Calculated properties

ωB97M-V//r2SCAN+rVV10 gives tetrakis(dimethylamido)hafnium adsorbed on a full inhibitor layer of butyl(dimethylamino)dimethylsilane (bound by SiMe2(nBu)(NMe2) + H* → SiC6H15* + C2H7N; 2.1 per nm²) on amorphous SiO2 film surface with an areal OH density of 4.1/nm² (1.45 nm² supercell) (remark: not checked against measurements; one patch of a glass that a learned potential made; the slab has a lower form) an energy of molecular adsorption, with negative values meaning bound of -0.92 eV.